Relaxed structures from a DFT study of these cases:
- HfCl4 adsorbed on a full inhibitor layer of aniline (bound by aniline → C6H6N* + H*; 2.7 per nm²) on bare amorphous Al2O3
- the reaction [C6H6N]* + HfCl4 → Cl* + [C6H6N]HfCl3 at a full inhibitor layer of aniline (bound by aniline → C6H6N* + H*; 2.7 per nm²) on bare amorphous Al2O3
- the reaction HfCl4 → HfCl3* + Cl* at a full inhibitor layer of aniline (bound by aniline → C6H6N* + H*; 2.7 per nm²) on bare amorphous Al2O3
- HfCl4 adsorbed on a full inhibitor layer of aniline (bound by aniline → C6H6N* + H*; 2.7 per nm²), less one molecule per cell, on bare amorphous Al2O3
- the reaction HfCl4 → HfCl3* + Cl* at a full inhibitor layer of aniline (bound by aniline → C6H6N* + H*; 2.7 per nm²), less one molecule per cell, on bare amorphous Al2O3
- the reaction [C6H6N]* + HfCl4 → Cl* + [C6H6N]HfCl3 at a full inhibitor layer of aniline (bound by aniline → C6H6N* + H*; 2.7 per nm²), less one molecule per cell, on bare amorphous Al2O3

They can include metastable forms and reference structures, such as a clean host or a free molecule. Learned potentials proposed many of the starting structures, and made any amorphous part.

A slab (Al36C18Cl4H27HfN3O57), relaxed in r2SCAN+rVV10 with the first 52 atoms held:
146
Lattice="10.3634 0 0 -0.0736 10.699 0 0 0 27.5" pbc="T T F"
H 0.559 4.656 6
H 9.607 0.713 6.199
H 5.632 10.403 6.731
O 0.467 5.129 6.829
O 9.748 10.666 6.761
H 9.216 6.821 7.071
O 5.081 10.394 7.52
H 5.85 3.325 7.611
H 1.074 0.032 7.696
O 8.667 6.339 7.703
O 9.895 2.857 7.856
O 7.309 9.059 7.923
O 7.394 1.112 8.008
O 5.21 2.731 8.013
O 2.407 3.369 8.13
Al 9.449 4.684 8.081
Al 1.776 5.05 8.104
O 2.843 6.349 8.106
Al 8.641 10.293 8.097
O 1.708 0.529 8.281
Al 1.059 2.227 8.485
Al 5.694 1.061 8.626
O 7.882 4.029 8.639
O 9.609 8.793 8.656
Al 8.473 2.212 8.85
Al 5.698 9.097 8.78
Al 8.071 7.672 8.858
O 3.776 9.044 9.201
Al 3.864 3.176 9.336
O 0.419 4.942 9.326
O 9.387 0.712 9.424
Al 3.141 7.388 9.432
O 4.031 1.361 9.509
O 6.329 7.542 9.528
Al 2.936 10.63 9.5
O 5.972 10.427 9.972
Al 6.879 4.149 10.114
O 0.801 2.328 10.245
O 5.134 4.168 10.174
Al 10.305 8.272 10.16
O 1.593 7.613 10.329
O 9.011 7.104 10.36
O 7.605 2.534 10.503
O 2.728 4.054 10.619
Al 0.226 0.58 10.739
O 4.096 6.629 10.674
Al 0.954 4.024 10.781
O 1.936 10.629 10.955
O 7.274 5.504 11.122
Al 5.875 6.843 11.183
O 9.971 9.604 11.252
Al 4.009 4.947 11.604
Al 5.784 10.091 11.624
Al 8.922 6.047 11.78
O 10.164 4.698 11.897
Al 7.973 1.771 12.089
Al 1.805 7.195 12.098
O 6.367 8.464 12.143
O 9.673 1.286 12.183
O 0.057 7.378 12.538
O 6.788 0.521 12.608
O 2.416 5.598 12.579
O 4.327 10.492 12.597
O 4.523 3.565 12.718
O 5.242 6.036 12.671
Al 2.452 10.346 12.701
Al 9.984 9.073 12.93
O 2.642 8.469 13.005
O 2.203 1.457 13.159
O 7.574 2.846 13.501
O 8.606 5.649 13.555
O 0.809 10.189 13.563
Al 0.407 1.292 13.66
Al 3.456 2.523 13.742
Al 10.08 4.667 13.683
Al 5.921 3.48 13.848
Al 6.946 8.623 13.823
Al 5.417 0.378 13.967
O 8.593 9.231 13.998
O 10.248 3.01 14.109
Al 2.438 5.141 14.313
Al 5.211 6.382 14.382
O 5.064 1.985 14.473
Al 3.087 8.133 14.745
O 4.864 8.24 14.749
O 2.751 3.585 14.825
O 0.786 5.524 14.78
O 6.149 4.879 14.89
O 3.483 6.352 14.916
O 6.873 7.24 14.901
O 6.45 10.045 14.936
O 9.534 0.925 14.961
Al 8.694 2.545 14.969
Al 7.809 5.737 15.149
H 0.948 8.895 15.314
Cl 3.256 10.448 15.403
Al 8.183 10.529 15.426
O 1.395 8.051 15.476
O 8.617 4.2 15.792
H 6.47 1.744 16.021
Al 0.522 6.605 16.134
O 9.124 6.775 16.063
N 7.467 1.63 16.179
H 1.199 3.698 16.594
Hf 5.818 8.555 16.598
H 8.846 4.186 16.733
H 0.241 10.209 16.669
H 8.725 7.117 16.879
N 8.033 9.554 17.034
H 9.795 1.565 17.54
H 2.286 1.717 17.501
C 7.708 2.12 17.502
Cl 3.761 7.741 17.516
C 1.622 3.744 17.59
C 0.06 9.688 17.605
H 7.466 10.212 17.585
H 5.698 2.851 17.766
N 1.024 6.096 17.782
Cl 6.712 6.58 17.759
C 9.127 9.275 17.925
C 8.983 2.052 18.07
C 2.245 2.618 18.105
Cl 5.354 10.42 18.074
C 6.689 2.776 18.202
H 2.095 9.892 18.248
C 1.594 4.946 18.309
H 1.101 6.861 18.444
C 1.101 9.551 18.514
C 8.897 8.713 19.183
C 9.234 2.627 19.314
C 2.823 2.635 19.371
C 6.943 3.335 19.444
H 7.894 8.413 19.458
C 2.171 4.953 19.59
H 10.237 2.578 19.721
H 3.313 1.754 19.767
C 0.864 8.985 19.761
C 8.216 3.267 20.006
H 6.138 3.84 19.964
C 2.77 3.815 20.109
C 9.94 8.569 20.088
H 2.158 5.873 20.167
H 1.674 8.883 20.473
H 8.414 3.716 20.971
H 3.208 3.855 21.101
H 9.741 8.137 21.061

A slab (Al36C12ClH21N2O57), relaxed in r2SCAN+rVV10 with the first 52 atoms held:
129
Lattice="10.3634 0 0 -0.0736 10.699 0 0 0 27.5" pbc="T T F"
H 0.559 4.656 6
H 9.607 0.713 6.199
H 5.632 10.403 6.731
O 0.467 5.129 6.829
O 9.748 10.666 6.761
H 9.216 6.821 7.071
O 5.081 10.394 7.52
H 5.85 3.325 7.611
H 1.074 0.032 7.696
O 8.667 6.339 7.703
O 9.895 2.857 7.856
O 7.309 9.059 7.923
O 7.394 1.112 8.008
O 5.21 2.731 8.013
O 2.407 3.369 8.13
Al 9.449 4.684 8.081
Al 1.776 5.05 8.104
O 2.843 6.349 8.106
Al 8.641 10.293 8.097
O 1.708 0.529 8.281
Al 1.059 2.227 8.485
Al 5.694 1.061 8.626
O 7.882 4.029 8.639
O 9.609 8.793 8.656
Al 8.473 2.212 8.85
Al 5.698 9.097 8.78
Al 8.071 7.672 8.858
O 3.776 9.044 9.201
Al 3.864 3.176 9.336
O 0.419 4.942 9.326
O 9.387 0.712 9.424
Al 3.141 7.388 9.432
O 4.031 1.361 9.509
O 6.329 7.542 9.528
Al 2.936 10.63 9.5
O 5.972 10.427 9.972
Al 6.879 4.149 10.114
O 0.801 2.328 10.245
O 5.134 4.168 10.174
Al 10.305 8.272 10.16
O 1.593 7.613 10.329
O 9.011 7.104 10.36
O 7.605 2.534 10.503
O 2.728 4.054 10.619
Al 0.226 0.58 10.739
O 4.096 6.629 10.674
Al 0.954 4.024 10.781
O 1.936 10.629 10.955
O 7.274 5.504 11.122
Al 5.875 6.843 11.183
O 9.971 9.604 11.252
Al 4.009 4.947 11.604
Al 5.818 10.159 11.672
Al 8.93 6.039 11.768
O 10.202 4.702 11.927
Al 8.036 1.73 12.048
Al 1.8 7.188 12.07
O 9.77 1.362 12.174
O 6.248 8.426 12.162
O 7.086 0.378 12.45
O 0.065 7.364 12.534
O 2.455 5.636 12.647
O 5.217 5.936 12.625
O 4.324 10.519 12.63
O 4.517 3.482 12.749
Al 2.456 10.381 12.689
Al 9.996 9.066 12.933
O 2.591 8.472 12.981
O 2.21 1.47 13.346
O 7.569 2.774 13.508
O 8.609 5.632 13.541
O 0.822 10.198 13.554
Al 0.385 1.28 13.689
Al 10.105 4.668 13.709
Al 6.942 8.605 13.788
Al 3.424 2.594 13.863
Al 5.894 3.243 13.871
O 8.601 9.1 13.993
O 10.262 3.025 14.214
Al 5.211 6.137 14.316
Al 4.912 0.046 14.372
Al 2.479 5.357 14.403
O 4.933 1.818 14.577
O 6.579 7.163 14.74
Al 2.862 8.338 14.733
O 0.78 5.639 14.794
O 6.362 9.961 14.799
O 9.429 0.887 14.885
O 2.929 3.831 14.923
O 6.119 4.711 14.887
O 3.61 6.684 14.92
Al 8.652 2.524 14.972
Al 7.711 5.739 15.05
O 3.576 9.83 15.137
Al 8.056 10.468 15.315
O 1.339 8.059 15.74
O 8.557 4.233 15.793
H 6.419 1.69 16.02
Al 0.278 6.643 16.135
O 8.874 6.835 16.061
N 7.418 1.583 16.173
H 8.572 7.782 16.271
H 1.159 8.836 16.319
H 0.337 10.596 16.454
H 8.83 4.257 16.719
N 8.339 9.412 16.849
H 7.472 9.209 17.339
H 9.764 2.177 17.354
C 0.244 10.117 17.424
C 7.658 1.723 17.562
C 9.379 9.523 17.775
C 8.931 2.052 18.043
Cl 0.797 5.791 17.996
H 2.223 10.655 18.03
H 5.637 1.273 18.133
C 1.293 10.188 18.338
C 6.631 1.523 18.491
C 9.253 9.013 19.076
C 9.171 2.17 19.406
H 8.316 8.553 19.373
C 1.152 9.672 19.618
H 10.168 2.419 19.747
C 6.875 1.642 19.852
C -0.062 9.093 19.977
C 8.145 1.965 20.319
H 1.968 9.721 20.326
H 6.064 1.484 20.552
H 10.172 8.685 20.973
H 8.332 2.055 21.381

A slab (Al36C12Cl4H20HfN2O57), relaxed in r2SCAN+rVV10 with the first 52 atoms held:
132
Lattice="10.3634 0 0 -0.0736 10.699 0 0 0 27.5" pbc="T T F"
H 0.559 4.656 6
H 9.607 0.713 6.199
H 5.632 10.403 6.731
O 0.467 5.129 6.829
O 9.748 10.666 6.761
H 9.216 6.821 7.071
O 5.081 10.394 7.52
H 5.85 3.325 7.611
H 1.074 0.032 7.696
O 8.667 6.339 7.703
O 9.895 2.857 7.856
O 7.309 9.059 7.923
O 7.394 1.112 8.008
O 5.21 2.731 8.013
O 2.407 3.369 8.13
Al 9.449 4.684 8.081
Al 1.776 5.05 8.104
O 2.843 6.349 8.106
Al 8.641 10.293 8.097
O 1.708 0.529 8.281
Al 1.059 2.227 8.485
Al 5.694 1.061 8.626
O 7.882 4.029 8.639
O 9.609 8.793 8.656
Al 8.473 2.212 8.85
Al 5.698 9.097 8.78
Al 8.071 7.672 8.858
O 3.776 9.044 9.201
Al 3.864 3.176 9.336
O 0.419 4.942 9.326
O 9.387 0.712 9.424
Al 3.141 7.388 9.432
O 4.031 1.361 9.509
O 6.329 7.542 9.528
Al 2.936 10.63 9.5
O 5.972 10.427 9.972
Al 6.879 4.149 10.114
O 0.801 2.328 10.245
O 5.134 4.168 10.174
Al 10.305 8.272 10.16
O 1.593 7.613 10.329
O 9.011 7.104 10.36
O 7.605 2.534 10.503
O 2.728 4.054 10.619
Al 0.226 0.58 10.739
O 4.096 6.629 10.674
Al 0.954 4.024 10.781
O 1.936 10.629 10.955
O 7.274 5.504 11.122
Al 5.875 6.843 11.183
O 9.971 9.604 11.252
Al 4.009 4.947 11.604
Al 8.892 5.985 11.724
Al 5.879 10.135 11.675
O 10.116 4.623 11.91
Al 8.068 1.698 12.043
Al 1.942 7.241 12.06
O 9.8 1.361 12.19
O 6.293 8.41 12.178
O 7.246 0.26 12.394
O 2.479 5.644 12.643
O 5.233 5.924 12.602
O 4.419 10.634 12.611
O 0.217 7.391 12.663
Al 2.539 10.45 12.667
O 4.432 3.531 12.841
O 2.73 8.571 12.867
Al 10.096 9.138 12.909
O 2.21 1.561 13.271
O 7.544 2.736 13.504
O 8.623 5.739 13.523
O 0.896 10.258 13.521
Al 9.962 4.505 13.696
Al 0.389 1.242 13.751
Al 7.061 8.594 13.802
Al 5.876 3.258 13.862
Al 3.378 2.614 13.958
O 8.817 8.625 13.984
O 10.224 2.908 14.275
Al 5.169 6.186 14.296
Al 4.976 0.061 14.369
Al 2.348 5.5 14.421
O 4.924 1.86 14.635
O 0.621 5.548 14.629
O 6.54 7.184 14.737
Al 10.14 7.175 14.66
Al 2.759 8.408 14.694
O 6.107 4.729 14.827
O 6.488 10.01 14.756
O 9.292 0.755 14.874
O 3.577 6.723 14.872
Al 8.603 2.44 15.013
O 2.847 3.923 15.081
Al 7.647 5.735 15.055
O 3.655 9.819 15.067
O 1.165 8.035 15.197
O 8.541 4.202 15.676
Al 7.926 10.577 15.693
O 8.879 6.773 15.941
H 6.399 1.805 16.204
N 7.393 1.629 16.334
Cl 1.993 1.377 16.355
H 9.19 4.404 16.371
H 8.559 7.631 16.35
H 0.364 9.61 16.807
N 8.11 9.275 16.981
Hf 2.664 3.53 17.201
H 7.185 9.026 17.326
H 9.848 1.765 17.406
Cl 4.58 4.869 17.524
C 7.713 1.9 17.713
Cl 0.839 4.876 17.686
C 0.003 9.579 17.829
C 9.046 1.955 18.116
C 9.007 9.381 18.075
H 5.663 2.039 18.346
C 6.703 2.085 18.65
H 1.942 9.882 18.677
C 0.892 9.712 18.887
Cl 2.985 2.471 19.288
C 9.363 2.192 19.448
C 8.561 9.284 19.395
H 7.504 9.137 19.594
H 0.04 2.213 19.749
C 7.024 2.331 19.977
C 0.445 9.629 20.201
C 8.353 2.387 20.381
C 9.458 9.408 20.446
H 6.225 2.481 20.693
H 1.141 9.735 21.024
H 8.601 2.574 21.418
H 9.094 9.341 21.465

A slab (Al36C12Cl4H20HfN2O57), relaxed in r2SCAN+rVV10 with the first 52 atoms held:
132
Lattice="10.3634 0 0 -0.0736 10.699 0 0 0 27.5" pbc="T T F"
H 0.559 4.656 6
H 9.607 0.713 6.199
H 5.632 10.403 6.731
O 0.467 5.129 6.829
O 9.748 10.666 6.761
H 9.216 6.821 7.071
O 5.081 10.394 7.52
H 5.85 3.325 7.611
H 1.074 0.032 7.696
O 8.667 6.339 7.703
O 9.895 2.857 7.856
O 7.309 9.059 7.923
O 7.394 1.112 8.008
O 5.21 2.731 8.013
O 2.407 3.369 8.13
Al 9.449 4.684 8.081
Al 1.776 5.05 8.104
O 2.843 6.349 8.106
Al 8.641 10.293 8.097
O 1.708 0.529 8.281
Al 1.059 2.227 8.485
Al 5.694 1.061 8.626
O 7.882 4.029 8.639
O 9.609 8.793 8.656
Al 8.473 2.212 8.85
Al 5.698 9.097 8.78
Al 8.071 7.672 8.858
O 3.776 9.044 9.201
Al 3.864 3.176 9.336
O 0.419 4.942 9.326
O 9.387 0.712 9.424
Al 3.141 7.388 9.432
O 4.031 1.361 9.509
O 6.329 7.542 9.528
Al 2.936 10.63 9.5
O 5.972 10.427 9.972
Al 6.879 4.149 10.114
O 0.801 2.328 10.245
O 5.134 4.168 10.174
Al 10.305 8.272 10.16
O 1.593 7.613 10.329
O 9.011 7.104 10.36
O 7.605 2.534 10.503
O 2.728 4.054 10.619
Al 0.226 0.58 10.739
O 4.096 6.629 10.674
Al 0.954 4.024 10.781
O 1.936 10.629 10.955
O 7.274 5.504 11.122
Al 5.875 6.843 11.183
O 9.971 9.604 11.252
Al 4.009 4.947 11.604
Al 8.895 5.989 11.727
Al 5.878 10.135 11.676
O 10.112 4.618 11.909
Al 8.066 1.697 12.042
Al 1.939 7.239 12.057
O 9.799 1.361 12.188
O 6.291 8.409 12.181
O 7.243 0.26 12.395
O 2.475 5.643 12.64
O 5.233 5.922 12.602
O 0.208 7.381 12.649
O 4.417 10.635 12.612
Al 2.537 10.452 12.666
O 4.428 3.528 12.84
O 2.725 8.573 12.859
Al 10.096 9.133 12.909
O 2.204 1.561 13.27
O 7.541 2.737 13.502
O 8.625 5.739 13.527
O 0.892 10.257 13.52
Al 0.382 1.239 13.749
Al 9.959 4.497 13.693
Al 7.059 8.592 13.806
Al 5.872 3.254 13.862
Al 3.374 2.614 13.959
O 8.815 8.613 13.979
O 10.219 2.902 14.277
Al 5.166 6.183 14.296
Al 4.972 0.061 14.371
Al 2.342 5.507 14.418
O 4.921 1.859 14.635
O 0.616 5.539 14.626
Al 10.125 7.161 14.648
O 6.538 7.179 14.737
Al 2.755 8.406 14.685
O 6.101 4.724 14.828
O 6.485 10.009 14.761
O 9.28 0.751 14.87
O 3.575 6.728 14.862
Al 8.597 2.438 15.012
O 2.85 3.931 15.079
Al 7.641 5.727 15.057
O 3.647 9.819 15.062
O 1.159 8.019 15.171
O 8.535 4.196 15.675
Al 7.916 10.58 15.705
O 8.875 6.762 15.943
H 6.398 1.824 16.24
N 7.391 1.634 16.346
Cl 2.005 1.391 16.352
H 9.183 4.395 16.372
H 8.557 7.617 16.351
H 0.357 9.659 16.732
N 8.117 9.28 16.99
Hf 2.663 3.551 17.194
H 9.863 1.553 17.371
H 7.202 9.027 17.358
Cl 4.525 4.974 17.51
C 7.765 1.937 17.706
Cl 0.807 4.846 17.697
C 0.04 9.55 17.763
C 9.056 9.324 18.049
C 9.103 1.862 18.084
H 5.758 2.35 18.364
H 2.013 9.801 18.545
C 6.803 2.288 18.647
C 0.973 9.612 18.788
Cl 3.077 2.478 19.257
C 9.474 2.122 19.397
C 8.668 9.133 19.376
H 7.622 8.956 19.608
H 0.154 2.035 19.678
C 7.18 2.56 19.954
C 0.584 9.434 20.11
C 8.515 2.476 20.335
C 9.609 9.189 20.395
H 6.42 2.836 20.675
H 1.315 9.48 20.908
H 8.805 2.68 21.358
H 9.289 9.042 21.42

A slab (Al36C12Cl4H20HfN2O57), relaxed in r2SCAN+rVV10 with the first 52 atoms held:
132
Lattice="10.3634 0 0 -0.0736 10.699 0 0 0 27.5" pbc="T T F"
H 0.559 4.656 6
H 9.607 0.713 6.199
H 5.632 10.403 6.731
O 0.467 5.129 6.829
O 9.748 10.666 6.761
H 9.216 6.821 7.071
O 5.081 10.394 7.52
H 5.85 3.325 7.611
H 1.074 0.032 7.696
O 8.667 6.339 7.703
O 9.895 2.857 7.856
O 7.309 9.059 7.923
O 7.394 1.112 8.008
O 5.21 2.731 8.013
O 2.407 3.369 8.13
Al 9.449 4.684 8.081
Al 1.776 5.05 8.104
O 2.843 6.349 8.106
Al 8.641 10.293 8.097
O 1.708 0.529 8.281
Al 1.059 2.227 8.485
Al 5.694 1.061 8.626
O 7.882 4.029 8.639
O 9.609 8.793 8.656
Al 8.473 2.212 8.85
Al 5.698 9.097 8.78
Al 8.071 7.672 8.858
O 3.776 9.044 9.201
Al 3.864 3.176 9.336
O 0.419 4.942 9.326
O 9.387 0.712 9.424
Al 3.141 7.388 9.432
O 4.031 1.361 9.509
O 6.329 7.542 9.528
Al 2.936 10.63 9.5
O 5.972 10.427 9.972
Al 6.879 4.149 10.114
O 0.801 2.328 10.245
O 5.134 4.168 10.174
Al 10.305 8.272 10.16
O 1.593 7.613 10.329
O 9.011 7.104 10.36
O 7.605 2.534 10.503
O 2.728 4.054 10.619
Al 0.226 0.58 10.739
O 4.096 6.629 10.674
Al 0.954 4.024 10.781
O 1.936 10.629 10.955
O 7.274 5.504 11.122
Al 5.875 6.843 11.183
O 9.971 9.604 11.252
Al 4.009 4.947 11.604
Al 8.922 5.969 11.729
Al 5.898 10.165 11.684
O 10.011 4.453 11.922
Al 1.922 7.222 12.017
Al 8.103 1.771 12.061
O 9.824 1.345 12.241
O 6.326 8.425 12.173
O 7.115 0.46 12.465
O 0.151 7.291 12.531
O 2.432 5.662 12.609
O 5.24 5.907 12.586
O 4.395 10.582 12.581
Al 2.537 10.401 12.679
O 4.53 3.485 12.753
O 2.72 8.548 12.802
Al 10.065 9.035 12.882
O 2.206 1.464 13.37
O 7.806 2.959 13.476
O 8.644 5.79 13.531
O 0.864 10.119 13.581
Al 9.505 4.201 13.686
Al 0.337 1.085 13.795
Al 5.997 3.25 13.791
Al 7.045 8.447 13.821
Al 3.458 2.591 13.854
O 8.805 8.521 13.96
Al 4.967 0 14.324
Al 5.183 6.085 14.281
Al 2.178 5.725 14.386
Al 9.95 6.845 14.446
O 5.023 1.812 14.508
O 10.3 2.738 14.554
O 0.462 5.111 14.646
Al 2.818 8.3 14.599
O 6.448 9.879 14.737
O 2.752 3.977 14.773
O 3.655 6.695 14.844
O 6.511 7.103 14.781
O 1.3 7.398 14.822
O 9.214 0.631 14.93
O 6.027 4.632 14.876
O 3.571 9.795 14.991
Al 8.721 2.264 15.541
Al 7.39 5.719 15.623
O 8.462 4.127 15.717
Al 7.841 10.422 15.728
H 6.369 1.629 15.808
O 8.961 6.659 15.942
Hf 1.26 3.558 16.047
H 0.361 9.914 16.335
N 7.197 1.425 16.374
H 8.737 7.509 16.388
Cl 2.529 1.618 16.559
H 8.907 4.36 16.551
N 8.243 9.175 16.996
H 5.272 3.101 17.084
C 0.282 9.468 17.321
Cl 1.704 5.299 17.541
H 7.435 8.793 17.483
Cl 9.901 2.469 17.559
C 6.76 1.694 17.732
Cl 6.635 5.88 17.658
H 2.384 9.596 17.691
C 9.394 9.066 17.801
C 5.717 2.592 17.932
C 1.425 9.273 18.084
H 8.17 0.372 18.688
C 7.352 1.066 18.825
C 9.321 8.475 19.069
C 5.263 2.86 19.216
C 1.348 8.674 19.336
H 4.46 3.573 19.354
H 8.358 8.144 19.444
C 0.106 8.281 19.821
H 2.243 8.51 19.922
C 6.898 1.347 20.107
C 5.853 2.241 20.309
H 0.029 7.807 20.793
H 7.371 0.86 20.951
H 5.509 2.458 21.312

A slab (Al36C12Cl4H20HfN2O57), relaxed in r2SCAN+rVV10 with the first 52 atoms held:
132
Lattice="10.3634 0 0 -0.0736 10.699 0 0 0 27.5" pbc="T T F"
H 0.559 4.656 6
H 9.607 0.713 6.199
H 5.632 10.403 6.731
O 0.467 5.129 6.829
O 9.748 10.666 6.761
H 9.216 6.821 7.071
O 5.081 10.394 7.52
H 5.85 3.325 7.611
H 1.074 0.032 7.696
O 8.667 6.339 7.703
O 9.895 2.857 7.856
O 7.309 9.059 7.923
O 7.394 1.112 8.008
O 5.21 2.731 8.013
O 2.407 3.369 8.13
Al 9.449 4.684 8.081
Al 1.776 5.05 8.104
O 2.843 6.349 8.106
Al 8.641 10.293 8.097
O 1.708 0.529 8.281
Al 1.059 2.227 8.485
Al 5.694 1.061 8.626
O 7.882 4.029 8.639
O 9.609 8.793 8.656
Al 8.473 2.212 8.85
Al 5.698 9.097 8.78
Al 8.071 7.672 8.858
O 3.776 9.044 9.201
Al 3.864 3.176 9.336
O 0.419 4.942 9.326
O 9.387 0.712 9.424
Al 3.141 7.388 9.432
O 4.031 1.361 9.509
O 6.329 7.542 9.528
Al 2.936 10.63 9.5
O 5.972 10.427 9.972
Al 6.879 4.149 10.114
O 0.801 2.328 10.245
O 5.134 4.168 10.174
Al 10.305 8.272 10.16
O 1.593 7.613 10.329
O 9.011 7.104 10.36
O 7.605 2.534 10.503
O 2.728 4.054 10.619
Al 0.226 0.58 10.739
O 4.096 6.629 10.674
Al 0.954 4.024 10.781
O 1.936 10.629 10.955
O 7.274 5.504 11.122
Al 5.875 6.843 11.183
O 9.971 9.604 11.252
Al 4.009 4.947 11.604
Al 8.921 5.967 11.729
Al 5.901 10.166 11.684
O 10.011 4.454 11.924
Al 1.921 7.223 12.017
Al 8.105 1.774 12.06
O 9.826 1.344 12.243
O 6.328 8.424 12.173
O 7.117 0.463 12.465
O 0.151 7.293 12.534
O 2.432 5.663 12.607
O 5.24 5.908 12.586
O 4.397 10.581 12.581
Al 2.539 10.401 12.679
O 4.53 3.486 12.752
O 2.722 8.548 12.802
Al 10.064 9.037 12.883
O 2.21 1.465 13.368
O 7.808 2.973 13.455
O 8.643 5.792 13.533
O 0.867 10.119 13.581
Al 9.492 4.195 13.69
Al 0.343 1.086 13.796
Al 6.002 3.251 13.782
Al 7.044 8.443 13.821
Al 3.461 2.59 13.855
O 8.804 8.526 13.962
Al 4.97 0 14.325
Al 5.184 6.082 14.281
Al 2.18 5.727 14.382
Al 9.953 6.843 14.446
O 5.029 1.813 14.505
O 10.302 2.736 14.561
O 0.462 5.109 14.644
Al 2.821 8.301 14.599
O 6.45 9.876 14.736
O 2.757 3.981 14.774
O 3.657 6.694 14.843
O 6.511 7.101 14.785
O 1.303 7.397 14.824
O 9.225 0.628 14.938
O 6.031 4.63 14.873
O 3.574 9.795 14.991
Al 8.747 2.252 15.577
Al 7.392 5.716 15.621
O 8.47 4.119 15.712
Al 7.85 10.41 15.721
H 6.394 1.629 15.792
O 8.963 6.658 15.942
Hf 1.263 3.567 16.043
H 0.38 9.868 16.328
N 7.208 1.417 16.374
H 8.739 7.511 16.387
Cl 2.518 1.612 16.534
H 8.912 4.371 16.543
N 8.253 9.159 16.989
H 5.234 3.047 17.06
C 0.285 9.487 17.339
Cl 1.706 5.299 17.547
H 7.444 8.783 17.478
Cl 9.908 2.473 17.577
C 6.736 1.662 17.724
Cl 6.647 5.843 17.662
C 9.393 9.097 17.818
H 2.373 9.689 17.751
C 5.66 2.525 17.91
C 1.412 9.376 18.143
H 8.164 0.374 18.699
C 7.314 1.031 18.822
C 9.302 8.585 19.118
C 5.143 2.732 19.18
H 4.306 3.409 19.306
C 1.316 8.874 19.436
H 8.338 8.256 19.491
C 0.071 8.478 19.914
C 6.794 1.249 20.092
H 2.197 8.795 20.06
C 5.702 2.089 20.277
H 7.251 0.752 20.94
H -0.024 8.077 20.916
H 5.296 2.247 21.268

A slab (Al36C12Cl4H20HfN2O57), relaxed in r2SCAN+rVV10 with the first 52 atoms held:
132
Lattice="10.3634 0 0 -0.0736 10.699 0 0 0 27.5" pbc="T T F"
H 0.559 4.656 6
H 9.607 0.713 6.199
H 5.632 10.403 6.731
O 0.467 5.129 6.829
O 9.748 10.666 6.761
H 9.216 6.821 7.071
O 5.081 10.394 7.52
H 5.85 3.325 7.611
H 1.074 0.032 7.696
O 8.667 6.339 7.703
O 9.895 2.857 7.856
O 7.309 9.059 7.923
O 7.394 1.112 8.008
O 5.21 2.731 8.013
O 2.407 3.369 8.13
Al 9.449 4.684 8.081
Al 1.776 5.05 8.104
O 2.843 6.349 8.106
Al 8.641 10.293 8.097
O 1.708 0.529 8.281
Al 1.059 2.227 8.485
Al 5.694 1.061 8.626
O 7.882 4.029 8.639
O 9.609 8.793 8.656
Al 8.473 2.212 8.85
Al 5.698 9.097 8.78
Al 8.071 7.672 8.858
O 3.776 9.044 9.201
Al 3.864 3.176 9.336
O 0.419 4.942 9.326
O 9.387 0.712 9.424
Al 3.141 7.388 9.432
O 4.031 1.361 9.509
O 6.329 7.542 9.528
Al 2.936 10.63 9.5
O 5.972 10.427 9.972
Al 6.879 4.149 10.114
O 0.801 2.328 10.245
O 5.134 4.168 10.174
Al 10.305 8.272 10.16
O 1.593 7.613 10.329
O 9.011 7.104 10.36
O 7.605 2.534 10.503
O 2.728 4.054 10.619
Al 0.226 0.58 10.739
O 4.096 6.629 10.674
Al 0.954 4.024 10.781
O 1.936 10.629 10.955
O 7.274 5.504 11.122
Al 5.875 6.843 11.183
O 9.971 9.604 11.252
Al 4.009 4.947 11.604
Al 8.923 5.969 11.729
Al 5.899 10.164 11.684
O 10.011 4.454 11.924
Al 1.921 7.222 12.017
Al 8.104 1.771 12.061
O 9.824 1.344 12.24
O 6.328 8.424 12.173
O 7.113 0.463 12.465
O 0.15 7.293 12.531
O 2.43 5.662 12.608
O 5.241 5.908 12.586
O 4.396 10.58 12.58
Al 2.538 10.401 12.678
O 4.527 3.486 12.754
O 2.721 8.547 12.801
Al 10.064 9.036 12.883
O 2.207 1.464 13.364
O 7.807 2.958 13.479
O 8.644 5.795 13.531
O 0.866 10.119 13.58
Al 9.5 4.204 13.69
Al 0.342 1.086 13.794
Al 5.996 3.249 13.789
Al 7.044 8.442 13.822
Al 3.455 2.591 13.855
O 8.804 8.524 13.962
Al 5.182 6.082 14.281
Al 4.893 10.697 14.324
Al 2.177 5.726 14.385
O 5.022 1.811 14.504
Al 9.947 6.848 14.451
O 10.301 2.74 14.551
Al 2.818 8.301 14.598
O 0.46 5.114 14.651
O 6.448 9.875 14.736
O 2.75 3.98 14.773
O 3.655 6.694 14.843
O 6.509 7.1 14.786
O 1.3 7.399 14.823
O 9.219 0.629 14.925
O 6.026 4.629 14.876
O 3.57 9.795 14.99
Al 8.721 2.261 15.531
Al 7.386 5.718 15.631
O 8.466 4.128 15.706
Al 7.848 10.416 15.72
H 6.379 1.625 15.78
O 8.955 6.664 15.946
Hf 1.255 3.564 16.046
H 0.377 9.861 16.307
N 7.199 1.424 16.358
H 8.729 7.52 16.388
Cl 2.512 1.609 16.531
H 8.915 4.359 16.538
H 5.219 3.048 17.04
N 8.252 9.169 16.99
C 0.289 9.482 17.32
H 7.444 8.8 17.487
Cl 9.895 2.471 17.557
Cl 1.708 5.294 17.551
C 6.728 1.673 17.709
Cl 6.636 5.845 17.668
H 2.383 9.661 17.707
C 9.398 9.105 17.812
C 5.647 2.53 17.891
C 1.423 9.359 18.111
H 8.162 0.395 18.688
C 7.308 1.048 18.809
C 9.315 8.597 19.114
C 5.127 2.737 19.16
H 4.285 3.408 19.283
C 1.335 8.861 19.405
H 8.351 8.279 19.499
C 0.091 8.48 19.898
H 2.223 8.77 20.018
C 6.786 1.266 20.077
C 5.688 2.099 20.258
H 7.244 0.773 20.926
H 0.004 8.08 20.901
H 5.278 2.255 21.248
